DFT results

Q: What does TASK give for a Ga dangling bond (backed by three N) with added OH near the interface of SiO2 on the polar faces of GaN (0.7 Å into the GaN from interface 1, the Ga face, (0001), of GaN against SiO2) (remark: one site in one model; a metastable level in HSE06; a lower structure may be missing; the defect moves or rebonds away from this site; the same calculation in HSE06 missed its lab check)?
A: The defect transition level (+2/+1) above EV of GaN is 2.03 eV.

Q: What does HISS give for an O vacancy near the interface of Al2O3 on GaN(0001) (4.8 Å into the amorphous Al2O3 from interface 1, the Ga face, (0001), of GaN against Al2O3, at a site bonded to 3 Al) (remark: one site in one model; a lower structure may be missing; the same calculation in HSE06 missed its lab check)?
A: The defect transition level (+2/0) above EV of GaN is 2.59 eV.

Q: What does r2SCAN give for an H interstitial near where pseudomorphic Al0.25Ga0.75N meets the (0001) face of GaN (5.2 Å into the Al0.25Ga0.75N from interface 2, the N face, (000-1), of GaN against Al0.25Ga0.75N, bonded to 1 Ga + 1 N at charge +1, bonded to 3 Ga at charge -1) (remark: one site in one model; a metastable level in HSE06; the same calculation in HSE06 missed its lab check)?
A: The defect transition level (0/-1) above EV of GaN is 1.34 eV.

Task: estimate the r2SCAN result for V_N near the Si3N4/GaN interface on the polar faces of GaN (amorphous Si3N4 on GaN(000-1) (N face), interface no. 2, 4.0 Å from the interface into the Si3N4, site with 3 Si nearest neighbours) (remark: one site in one model; not converged with the cell's size; the same calculation in HSE06 missed its lab check).
Answer: defect transition level (+3/+1) above EV of GaN 1.23 eV

Task: estimate the r2SCAN result for an Ga3≡N• dangling bond near the HfO2/GaN(0001) interface (1.2 Å from the HfO2/N-face GaN(000-1) interface (interface 2), on the GaN side) (remark: one site in one model; the same calculation in HSE06 failed its lab check on Si and SiC).
Answer: defect transition level (0/-1) above EV of GaN 0.21 eV

Task: estimate the HISS result for a N3≡Ga• dangling bond near the Al2SiO5/GaN(0001) interface (0.8 Å from the Al2SiO5/Ga-face GaN(0001) interface (interface 1), on the GaN side) (remark: one site in one model; the same calculation in HSE06 failed its lab check on Si and SiC).
Answer: defect transition level (+1/0) above EV of GaN 3.40 eV